First-principles data

r2SCAN predicts that scandium aluminate in R3c (remark: without LO-TO splitting) has a highest Γ-point phonon frequency of 719 1/cm.

r2SCAN predicts that NiScAs in Pnma has a density of 6.54 g/cc, an energy relative to competing phases of -30 meV per atom, a cohesive energy of 4.93 eV atom⁻¹ and a density of states at the Fermi level of 0.05 per eV per atom.

r2SCAN predicts that a (101)-oriented surface of CrMo4Ge3 in I4/mcm has a surface formation energy of 1.80 J m⁻².

r2SCAN+rVV10 predicts that Mn3V2As3 in P6_3/mcm has a density of 6.85 g/cc, an energy relative to competing phases of 111 meV per atom, a cohesive energy of 4.07 eV atom⁻¹ and a density of states at the Fermi level of 0.39 per eV per atom.

r2SCAN gives a (10-1)-oriented surface of Rb16B8O21 in P1 a surface formation energy of 0.38 J m⁻².

HSE06 predicts that Mg3Sc2O6 in C2/m has a computed E_gap of 5.97 eV.

r2SCAN+rVV10 predicts that RuSiTe in P2_1/c has an incompressibility of 123 GPa.

r2SCAN gives the Ne_i defect in Ti3B4 in Immm a binding energy (BE) of one additional Ne atom of -7.09 eV, a V(host + one Ne atom) − V(host) of 12.1 Å³ and a difference in total cell magnetic moment (with minus without one interstitial Ne atom) of 0.00 μ_B.